Simulation summary

HSE06 hybrid DFT predicts that Hf₂S₂TeSe (#156) has a computed band-gap energy of 0.00 eV.